We ran r²SCAN on the (10-10) surface of gallium mononitride (GaN) (d_slab = 8.3 Å) and found that its ionization potential is 5.87 eV. In experiments on GaN (P63mc), the ionisation energy is 7.5 eV (p-type; sum of electron affinity and band gap).
When a sheet of Sb4Se3Te3 (space group Pm) (1 layer) is calculated with LDA, the ionization potential is 4.72 eV.
When a sheet of ZnTiO2Cl2 is calculated with HSE03 (remark: doubtful), the ionization potential is 8.31 eV.
When the (110) surface of zinc-blende cadmium(II) sulfide (d_slab = 8.4 Å) is calculated with vdW-DF-cx, the ionization potential is 6.07 eV. In the lab, CdS (phase not stated) shows an ionisation energy of 6.7 eV (single crystal, (110) face, 1x1 surface).
When Zr at the Sn position (Zr(Sn)) (site 1 of 2) in a sheet of Sn3Se2S4 (substitution level 1/12) is calculated with LDA, the ionization potential is 6.71 eV.
When the (111) surface of strontium dihydride (SrH2) (space group Fm-3m, No. 225) (d_slab = 13.5 Å) is calculated with GGA-PBE, the ionization potential is 4.07 eV.
When the (001) surface of cristobalite-type germanium oxide (space group P41212, No. 92) (d_slab = 9.1 Å) is calculated with revPBE, the ionization potential is 7.71 eV.
We ran RPBE on a 2D slab of Pt4Te3SSe4 (remark: doubtful) and found that its ionization potential is 4.92 eV.
We ran rev-vdW-DF2 on a sheet of Sn2PtSSe5 (remark: doubtful) and found that its ionization potential is 5.85 eV.
When the (11-20) surface of MgZn2Se3 (space group P3m1) (4.1 Å film) is calculated with LDA, the ionization potential is 6.06 eV.
We ran HSE06@PBE on the (100) surface of In2AlP2As (space group Imm2, No. 44) (d_slab = 6.2 Å) and found that its ionization potential is 5.76 eV.
We ran PBEsol+D3(BJ) on a 2D slab of barium tin tetrafluoride (BaSnF4) (space group P4/nmm, No. 129) (2 layers thick) and found that its ionization potential is 5.47 eV.
When the (11-20) surface of MgZnSSe (space group P3m1) (10.1 Å film) is calculated with SCAN, the ionization potential is 6.36 eV.
We ran GGA-PBE on the (010) surface of Ge3Si (space group Imm2) (19.6 Å film, hydrogen-capped) and found that its ionization potential is 4.16 eV.
We ran r²SCAN0+D4 on the (010) surface of Cd3ZnO4 (space group C2/m, No. 12) (d_slab = 6.6 Å) and found that its ionization potential is 6.20 eV.
We ran HSE06@PBE on the (100) surface of Zn2SeTe (space group Pmn21, No. 31) (d_slab = 8.3 Å) and found that its ionization potential is 6.11 eV.